DFT results

| Compound | Symmetry | System | Functional | Result |
|---|---|---|---|---|
| RbNaTe5 | Cm | - | a learned potential, on slabs that it relaxed and DFT didn't | area-weighted surface energy of the Wulff shape (MLIP-relaxed slabs, no DFT relaxation) 0.25 J/m2; fractional contribution of the dominant facet family to the Wulff surface area, using MLFF-relaxed rather than DFT-relaxed slabs 51 %; flatness of the Wulff construction from slabs optimized with a machine-learned interatomic potential and not with DFT 1.05; equilibrium morphology elongation (slabs optimised with an ML potential, not with DFT) 1.3; ECS sphericity from MLFF-relaxed slabs without DFT relaxation 0.90 |
| Dy2PdZn16 | R3m | (01-12) facet | r2SCAN | E_surf 1.28 J/m2 |
| AgIn31Se32Te16 | Cm | - | r2SCAN+rVV10 | B0 18 GPa |
| triclinic Bi2Rh | - | (100) facet | RPA, on RPBE's structures | adsorption energy of OH in the random phase approximation 0.99 eV; O adsorption energy (RPA) 2.04 eV; RPA adsorption energy of O relative to that of OH 1.05 eV |